| compound | space group | system | theory | remark | result |
|---|---|---|---|---|---|
| InAlP2 | P-4m2 | Pd on In's site | DFT-r2SCAN | this charge state isn't settled | net atomic charge of Pd from Bader analysis, defect charge state -1 0.00 e |
| otherwise H-covered Si(110) | - | band of the bend of SiH bonded to three Si (4 modes per cell) at the reacting site after the step SnH4(g) → SnH3* + H* (at two bonded surface atoms (bare Si and bare Si)), 1.3 nm² cell | r2SCAN+rVV10 | the product may have lower forms | lowest harmonic frequency in the band 612 cm^-1; harmonic wave number of the uppermost mode in the band 642 cm^-1; ω_harm for an E-field along the surface normal 639 cm^-1; harmonic vibrational wavenumber for polarisation in the surface plane 630 cm^-1 |
| SiO2(0001) (α-quartz, 9.7 geminal SiOH/nm²) | - | etch step (*O)SiF3 + F2(g) → *OF + SiF4(g) (F2 breaking the last Si-O back bond; once the site has reacted with 1 HF), 1.44 nm² cell | r2SCAN+rVV10 | not checked against measurements | net energy change from isolated reactants to isolated products -0.89 eV |
| bare Cu(111) surface | - | N atom (bonded to 2 C and Ge; N-C 1.47 to 1.48 Å, N-Ge 1.89 Å) of intact adsorbed Ge(NMe2)4, coverage 1.14 per nm² | r2SCAN ΔSCF on r2SCAN+rVV10 geometries | not checked against measurements | initial-state part of the N 1s shift (relative to N bonded to 2 C and Ge in gaseous Ge(NMe2)4, after adding the adsorbate-free surface's work function) 2.62 eV |
| α-Al2O3 | R-3c | Mg on Al's site next to Mg on Al's site, charge +1, spin 3/2, about C1 symmetry, nucleus: O with 4 Al at 1.87 to 2.03 Å, 3.84 Å from the atom with the most spin | r2SCAN on HSE06 geometries | the ground state is unsure; in a test radical the isotropic part was over 25% off the all-electron value | ¹⁷O isotropic hyperfine coupling constant -4.18 MHz; anisotropic part b of the ¹⁷O hyperfine interaction (A∥ = a_iso + 2b) -5.24 MHz |
| reaction Ru(EtCp)(dmpd)(g) + 15 O2(g) → Ru(s) + 14 CO2(g) + 8 H2(g) + 2 H2O(g) | - | dmpd: 2,4-dimethylpentadienyl | rev-vdW-DF2 | this method missed its lab check, putting depositions too far uphill | electronic energy change of the reaction, ΔE -59.13 eV; free energy change of the reaction at 200 °C, 1 bar of each gas -64.58 eV; free energy change of the reaction at 300 °C, 1 bar of each gas -65.50 eV; free energy change of the reaction at 400 °C, 1 bar of each gas -66.44 eV |
| In monomer on Zn(0001) | - | - | r2SCAN+rVV10 | - | minimum adatom–Zn distance at the TS of the lowest-barrier hop 2.85 Å; adatom height at the transition state of the easiest hop, relative to the clean surface's outermost atom 2.35 Å; atoms-in-molecules (AIM) charge at the saddle point of the minimum-barrier hop 0.29 e; size of the adatom's Hirshfeld spin moment at the activated state of the easiest hop 0.00 μ_B |
| a-In-Zn-O (cation ratio In:Zn = 1:3) | - | O atom (bonded to 3 Zn; 3.10 Å from the defect) at an O vacancy with one H 3.4 Å away (charge -1; as H on metal; the missing O was bonded to 4 Zn; the metals nearest to the vacant site are In at 1.8 Å, Zn at 1.9 Å, Zn at 1.9 Å, Zn at 2.7 Å and Zn at 3.1 Å) | LAK on r2SCAN geometries | such values missed their lab check; a learned potential made the glass; it may ionize in a larger cell; metals trap two of the electrons, and in HSE06 such forms are almost never as stable as charge +1 | ¹⁷O quadrupole coupling constant (C_Q) 3.36 MHz |